DFT results

r2SCAN+rVV10 predicts that CrAu12In3 (P4/mmm) has a density of states within about 0.4 eV of the Fermi level of 0.343 states/eV per atom, a spin polarisation near the Fermi level of -1.15 % and a largest spin moment on one atom of 4.018 μB.
hybrid DFT (HSE06) gives a neutral aluminum vacancy (site 3 of 3) in tetragonal Zr$_2$NiAl$_8$ (P4/mmm, No. 123) (simulation box of 44 atoms) a density of states within about 0.4 eV of the Fermi level of 0.303 states/eV per atom.
r2SCAN+rVV10 predicts that a substitutional niobium impurity at the zirconium site in hexagonal Zr$_3$Ta$_2$Ge$_3$ (P6$_3$/mcm, No. 193) (substitution level 1/12) has a density of states within about 0.4 eV of the Fermi level of 0.543 states/eV per atom.
MS0 predicts that a substitutional hafnium impurity at the niobium site (next to 8 Mn and 6 Nb) in tetragonal Nb$_3$Mn$_2$Ru (P4/mmm, No. 123) (substitution level 1/12) has a density of states within about 0.4 eV of the Fermi level of 0.502 states/eV per atom.